According to r²SCAN, the (100) surface of Ti2ZnSn (I4/mmm) (4.0 Å film) has a DOS near E<sub>F</sub> (about ±0.2 eV) of 1.740 states/eV per atom.
According to SevenNet-0 (machine-learned potential), AlIn3O6 (Imm2) has a formation energy of -1.76 eV per atom.